Simulation summary

| compound | system | method | remark | change in adsorbate binding energy from the clean surface (positive = weakened, negative = strengthened) [eV] |
|---|---|---|---|---|
| HCl adsorbed on Mo(110) precovered with 8.9 Cl per nm² | 1.12 nm² cell | optB88-vdW//rev-vdW-DF2 | the same calculation in rev-vdW-DF2 missed its lab check on clean surfaces; an adsorbed state may be short-lived; it binds differently on the clean surface | 0.14 |
| H2 adsorbed on Ru(0001) precovered with 13.8 H per nm² | 1.02 nm² cell | r2SCAN+rVV10//rev-vdW-DF2 | the same calculation in rev-vdW-DF2 missed its lab check on clean surfaces; it may split as it lands | 0.30 |